Computed values

1. HfTa2Si2 (space group P4/mbm): r2SCAN mean interband ε2 from 800 to 2500 nm 40
2. Ca2Ni3AlP4 (space group P-4m2): r2SCAN mean interband ε2 from 800 to 2500 nm 20